r2SCAN ΔSCF on r2SCAN+rVV10 geometries predicts that an O atom (in C12H15HfO; bonded to H and Hf; accepting 2 H bonds from O) of the adsorbed product of the step O-Hf(MeCp)2(OMe)* + H2O → O-Hf(MeCp)2(OH)* + MeOH (earlier: Hf(MeCp)2Me(OMe) binds at O-H and loses Me as CH4) on α-cristobalite SiO2(101) with 4.9 single silanols per nm² (coverage 0.61 per nm²) (remark: not checked against measurements; the product may have lower forms) has an O 1s core-level shift with respect to O bound to 2 H atoms in gaseous H2O of -2.43 eV, an initial-state contribution to the O 1s core-level shift relative to O bonded to 2 H in gas-phase H2O of 0.49 eV and a final-state component ΔE_final of the O 1s shift from O bonded to 2 H in H2O gas of -2.92 eV.